{"compound": "Sc2CrAlC", "space_group": "P4/mmm", "method": "r²SCAN", "largest spin moment within a sphere [μB]": 2.19}
{"compound": "Rb2WCl2F4", "space_group": "C2/m", "method": "r2SCAN+U", "field gradient Vzz (Rb) [×10²¹ V/m²]": 2.94, "field gradient's asymmetry (Rb)": 0.99, "quadrupole coupling size (Rb) [MHz]": 9.51, "highest NQR line (Rb) [MHz]": 5.47, "field gradient Vzz (W) [×10²¹ V/m²]": 9.47, "field gradient's asymmetry (W)": 0.39}